Formula & Theory & Remark & Result \\
\hline
elementary step cyclo[CH$_2$CH$_2$CHCHCH]* → CpH* + H* over Ir(111) & harmonic transition-state theory on r²SCAN+rVV10//rev-vdW-DF2 & the same calculation in rev-vdW-DF2 missed its lab check on barriers & log10 of the rate constant of the forward reaction in s⁻¹ at 200 °C 11.5; log10 of the rate constant of the forward reaction in s⁻¹ at 300 °C 11.8; log10 of the rate constant of the forward reaction in s⁻¹ at 400 °C 12.0; log10(k$_{rev}$/s⁻¹) at 300 °C, per site at unit coverages 5.5 \\
surface reaction Al(C$_2$H$_5$)$_2$* + ScBr$_3$* ⟶ Al(C$_2$H$_5$)$_2$Br* + ScBr$_2$* on the Al/Sc-terminated Al$_3$Sc(111) slab & harmonic transition-state theory on optB88-vdW//rev-vdW-DF2 & the same calculation in rev-vdW-DF2 missed its lab check on barriers & 200 °C forward rate constant per site at unit coverages, log10(k/s⁻¹) -0.5; 300 °C forward rate constant per site at unit coverages, log10(k/s⁻¹) 1.7; 400 °C forward rate constant per site at unit coverages, log10(k/s⁻¹) 3.3; log10(k$_{rev}$/s⁻¹) at 300 °C, per site at unit coverages 8.5 \\
the reaction Mo(PhMe)2* → Mo(PhMe)* + PhMe* on Mo(110) & harmonic transition-state theory on rev-vdW-DF2 & this method missed its lab check on barriers; the path may rise further; only an estimate, as no saddle converged & log10 of the rate constant of the forward reaction in s⁻¹ at 200 °C 0.2; log10 of the rate constant of the forward reaction in s⁻¹ at 300 °C 2.2; log10 of the rate constant of the forward reaction in s⁻¹ at 400 °C 3.6; log10(k$_{rev}$/s⁻¹) at 300 °C, per site at unit coverages -26.7; log10 of the reactive sticking probability at 300 °C 0.0 \\
the reaction Si2* → 2 Si* on Al-terminated θ-CuAl2(001) & harmonic transition-state theory on rev-vdW-DF2 & this method missed its lab check on barriers; an earlier saddle may be higher; no saddle was found on the path & log10 of the rate constant of the forward reaction in s⁻¹ at 200 °C 11.5; log10 of the rate constant of the forward reaction in s⁻¹ at 300 °C 11.9; log10 of the rate constant of the forward reaction in s⁻¹ at 400 °C 12.2; log10(k$_{rev}$/s⁻¹) at 300 °C, per site at unit coverages 6.3 \\
splitting of CCHC(C)CO* into co-products CCHCC* and CO* on the (10$\bar{1}$1) face of ruthenium & harmonic transition-state theory on r²SCAN+rVV10//rev-vdW-DF2 & the same calculation in rev-vdW-DF2 missed its lab check on barriers & log10 of the rate constant of the forward reaction in s⁻¹ at 200 °C 8.0; log10 of the rate constant of the forward reaction in s⁻¹ at 300 °C 9.0; log10 of the rate constant of the forward reaction in s⁻¹ at 400 °C 9.7; log10(k$_{rev}$/s⁻¹) at 300 °C, per site at unit coverages 1.4 \\
the reaction CF2* → CF* + F* on Rh(111) & harmonic transition-state theory on r²SCAN+rVV10//rev-vdW-DF2 & the same calculation in rev-vdW-DF2 missed its lab check on barriers; the slab's lower magnetic state isn't used & log10 of the rate constant of the forward reaction in s⁻¹ at 200 °C 9.0; log10 of the rate constant of the forward reaction in s⁻¹ at 300 °C 9.7; log10 of the rate constant of the forward reaction in s⁻¹ at 400 °C 10.1; log10(k$_{rev}$/s⁻¹) at 300 °C, per site at unit coverages 2.0 \\
the reaction Hf(cyclo[CCHCHCHCH])* → Hf* + cyclo[CCHCHCHCH]* on Hf/N-terminated HfN(100) & harmonic transition-state theory on optB88-vdW//rev-vdW-DF2 & the same calculation in rev-vdW-DF2 missed its lab check on barriers; the program warned about an electronic state; DFT didn't follow the whole path & log10 of the rate constant of the forward reaction in s⁻¹ at 200 °C -6.5; log10 of the rate constant of the forward reaction in s⁻¹ at 300 °C -3.1; log10 of the rate constant of the forward reaction in s⁻¹ at 400 °C -0.8; log10(k$_{rev}$/s⁻¹) at 300 °C, per site at unit coverages 8.2 \\
the reaction Mo((CH3)3CN)2(HN(CH3)2)(N(CH3)2)(NH)* → Mo((CH3)3CN)2(N(CH3)2)(NH)* + HN(CH3)2* on Mo/N-terminated β-Mo2N(001) & harmonic transition-state theory on optB88-vdW//rev-vdW-DF2 & the same calculation in rev-vdW-DF2 missed its lab check on barriers & log10 of the rate constant of the forward reaction in s⁻¹ at 200 °C 12.5; log10 of the rate constant of the forward reaction in s⁻¹ at 300 °C 12.7; log10 of the rate constant of the forward reaction in s⁻¹ at 400 °C 12.8 \\
the reaction NiI* → Ni* + I* on Al/Ni-terminated NiAl(110) & harmonic transition-state theory on optB88-vdW//rev-vdW-DF2 & the same calculation in rev-vdW-DF2 missed its lab check on barriers & log10 of the rate constant of the forward reaction in s⁻¹ at 200 °C 7.9; log10 of the rate constant of the forward reaction in s⁻¹ at 300 °C 8.7; log10 of the rate constant of the forward reaction in s⁻¹ at 400 °C 9.2; log10(k$_{rev}$/s⁻¹) at 300 °C, per site at unit coverages 10.6 \\
the reaction CN* → C* + N* on Cu(111) & harmonic transition-state theory on rev-vdW-DF2 & this method missed its lab check on barriers; the surface itself rearranges & log10 of the rate constant of the forward reaction in s⁻¹ at 200 °C -28.4; log10 of the rate constant of the forward reaction in s⁻¹ at 300 °C -21.5; log10 of the rate constant of the forward reaction in s⁻¹ at 400 °C -16.6 \\
conversion of adsorbed H$_2$O and adsorbed chlorine into adsorbed HCl and adsorbed OH on Ni/Si-terminated NiSi(111) & harmonic transition-state theory on r²SCAN+rVV10//rev-vdW-DF2 & the same calculation in rev-vdW-DF2 missed its lab check on barriers & 200 °C forward rate constant per site at unit coverages, log10(k/s⁻¹) 7.3; 300 °C forward rate constant per site at unit coverages, log10(k/s⁻¹) 8.1; 400 °C forward rate constant per site at unit coverages, log10(k/s⁻¹) 8.7; log10(k$_{rev}$/s⁻¹) at 300 °C, per site at unit coverages 11.6 \\
loss of one Br atom from adsorbed AlHBr$_2$ to the W(110) surface, leaving AlHBr* and Br* & harmonic transition-state theory on RPBE//rev-vdW-DF2 & the saddle is mainly another motion than the bond's breaking & log10 of the rate constant of the forward reaction in s⁻¹ at 200 °C 13.0; log10 of the rate constant of the forward reaction in s⁻¹ at 300 °C 13.1; log10 of the rate constant of the forward reaction in s⁻¹ at 400 °C 13.0; log10(k$_{rev}$/s⁻¹) at 300 °C, per site at unit coverages 6.6; log10 of the reactive sticking probability at 300 °C 0.0 \\
the reaction SiH2F* → SiH2* + F* on Si-terminated tetragonal WSi2(112) & harmonic transition-state theory on rev-vdW-DF2 & this method missed its lab check on barriers & log10 of the rate constant of the forward reaction in s⁻¹ at 200 °C 4.8; log10 of the rate constant of the forward reaction in s⁻¹ at 300 °C 6.0; log10 of the rate constant of the forward reaction in s⁻¹ at 400 °C 6.9; log10(k$_{rev}$/s⁻¹) at 300 °C, per site at unit coverages 1.9 \\
reaction Si2H6* → 2 SiH3* on Si/Ti-terminated C54-TiSi2(131) (axes a < b < c) & harmonic transition-state theory on r²SCAN+rVV10//rev-vdW-DF2 & the same calculation in rev-vdW-DF2 missed its lab check on barriers & log10 of the rate constant of the forward reaction in s⁻¹ at 200 °C 5.0; log10 of the rate constant of the forward reaction in s⁻¹ at 300 °C 6.3; log10 of the rate constant of the forward reaction in s⁻¹ at 400 °C 7.2; log10(k$_{rev}$/s⁻¹) at 300 °C, per site at unit coverages -5.9; log10 of the reactive sticking probability at 300 °C 0.0 \\
I elimination from adsorbed cyclo[C(CH$_2$CH$_3$)(SiI$_3$)CHCHCHCH] to adsorbed cyclo[C(CH$_2$CH$_3$)(SiI$_2$)CHCHCHCH] plus adsorbed I on the Si-terminated CoSi$_2$(111) surface & harmonic transition-state theory on RPBE//rev-vdW-DF2 & the reactant is unbound in this method, so this means little & log10 of the rate constant of the forward reaction in s⁻¹ at 200 °C 5.5; log10 of the rate constant of the forward reaction in s⁻¹ at 300 °C 6.8; log10 of the rate constant of the forward reaction in s⁻¹ at 400 °C 7.7 \\
surface reaction N$_2$H$_4$(ads) + Br(ads) → NH$_2$NH(ads) + HBr(ads) on N-terminated ε-TaN(10$\bar{1}$1) & harmonic transition-state theory on RPBE//rev-vdW-DF2 & - & 200 °C forward rate constant per site at unit coverages, log10(k/s⁻¹) -4.2; 300 °C forward rate constant per site at unit coverages, log10(k/s⁻¹) -1.1; 400 °C forward rate constant per site at unit coverages, log10(k/s⁻¹) 1.1; log10(k$_{rev}$/s⁻¹) at 300 °C, per site at unit coverages 9.2 \\